iron palladium manganese nitride FePdMn<sub>2</sub>N [No. 123] / LDA (remark: doubtful) / volume: 10.5 Å³/atom
magnesium tin sulfide Mg<sub>2</sub>SnS<sub>4</sub> [No. 164] / PBEsol / volume: 21.5 Å³/atom